| formula | space group | system | functional | remark | result |
|---|---|---|---|---|---|
| *SiCl2I → *SiClI + *Cl on C54-TiSi2(111) (Si-terminated) | - | - | RPBE//rev-vdW-DF2 | not checked against measurements | ΔE of reaction with adsorbates at infinite separation 0.11 eV |
| Σ3 (111)[1-10] symmetric tilt grain boundary in rock-salt TiC | - | - | r²SCAN + Landauer transport | this method missed its lab check on pure metals' clean boundaries | RA product 4.45 fΩ m²; average electron reflection coefficient 59.7 %; Landauer conductance per unit cross-sectional area 0.1343 ×10¹⁵ S/m² |
| the gas-phase reaction SiCl(CH3)3 + SiH(NH2)3 → SiH(CH3)3 + SiCl(NH2)3 | - | second reactant: a molecular model of a hydride on nitride; surface modeled: silicon nitride | ωB97X-D3(BJ) | - | Δ_rS(298 K, 1 bar) 0.2 J/(mol K); ΔZPE of reaction -0.2 kJ/mol |
| otherwise H-covered Si(110) | - | band of the rock of SiH2 bonded to Cl and Ge (one mode per cell) at the reacting site before the step SiH2Cl* → SiH* + HCl(g) (at two bonded surface atoms (Ge-SiH2Cl and Ge-H)), 1.3 nm² cell | PBEsol | not checked against measurements | IR band intensity per simulation cell (electric field along the surface normal) 0.3 km/mol |
| IGZO | No. 10 | Li diffusing interstitially, with its cations ordered, path: the lowest for long-range travel along one line, charge +1 | r²SCAN | not checked against measurements | migration energy 0.33 eV |
| HfO2 in space group Pca2₁ (No. 29) | - | (111) film at +3% biaxial strain, uniform polarization reversal through the tetragonal structure | PBEsol | the same calculation in r2SCAN+rVV10 missed its lab check; the tetragonal structure is no minimum here, so the path may pass by others; real films switch at far lower fields | intrinsic coercive field from the maximum slope of the switching path, forward 9.1 MV/cm; backward-switching intrinsic E_c, from the steepest gradient of the energy–polarization path 9.1 MV/cm |
| the reaction NiCp2* → Ni(Cp)* + (Cp)* on Ni-terminated δ-Ni2Si(100) (axes b < a < c) | - | - | RPBE//rev-vdW-DF2 | this method puts whole depositions too far uphill | ΔE of reaction with adsorbates at infinite separation -1.60 eV |
| intermediate of the gas-phase ligand exchange Cu(iPr-amd) + AlH3 → CuH + AlH2(iPr-amd) | - | singlet, with both the old and the new bonds; iPr-amd: N,N'-diisopropylacetamidinate | r²SCAN-D4//ωB97X-D3(BJ) | not checked against measurements | ΔH(298 K) relative to separated reactants -299.1 kJ/mol |
| an isolated pair of neutral Ti and As atoms | - | lowest electronic state found, relative to the separate atoms | scalar-relativistic CCSD(T) | not checked against measurements; less sure, as one determinant describes the pair poorly | energy relative to the separated atoms at R = 1.2 Å 44.78 eV; energy relative to the separated atoms at R = 1.6 Å 6.315 eV; energy relative to the separated atoms at R = 2 Å -1.517 eV |
| polar o-phase (Pca21) Hf0.5Zr0.5O2 (111) film with 3 layers of metal ions and vacuum on both sides | - | polar axis c, Hf and Zr in alternate planes, with 4 H2O taken up on each face and 1 × (H⁺ taken off on the positive face and H⁺ added on the negative face) per 45 Å² cell | HSE06 on r²SCAN+rVV10 geometries | not checked against measurements | surface energy per unit area (mean of both faces, relative to the crystal and free H2O at 0 K) -0.20 J/m^2; total energy referenced to the bulk monoclinic (P21/c) crystal and isolated H2O molecules at T = 0 K -25.5 meV per cation; relative energy of the parent bulk polymorph, referenced to bulk monoclinic P21/c 66.5 meV per cation; energy change per cell on H2O uptake, relative to the bare film (negative if favourable) -8.095 eV |
| titanium nitride | No. 225 | Si dopant at an Ti lattice site, cation-plane coherent TB on (111), | r²SCAN | not checked against measurements; the reference site may not be converged | E_seg at the site nearest the fault plane, negative for binding 1.730 eV; ΔE_seg (most favorable site near the fault, negative = segregation favored) -0.206 eV; Δγ per 1% of sites (dilute random solution estimate) 23.8 mJ/m² |
| SiO2 | P3121 | α-quartz structure, in tension along [0001], other stresses relaxed | r²SCAN | - | strain energy at 42.5% tensile strain 903.1 meV atom⁻¹; strain energy at 45% tensile strain 1021.9 meV atom⁻¹ |